Simulation summary

Formula	Symmetry	Method	Remark	Shear modulus (Hill average) [GPa]	Young's modulus (Hill average) [GPa]	Highest zone-centre vibration of the computed cell [cm⁻¹]	Energy of mixing from LuMn2Ge2 and LuNi2Ge2 in the I4/mmm structure [meV/atom]	Poisson's ratio (Hill average)	Longitudinal speed of sound in a polycrystal [km/s]
Lu2Mn3NiGe4	C222	DFT (r2SCAN)	doubtful	49.83	125.7	294.0	21.86	0.262	4.265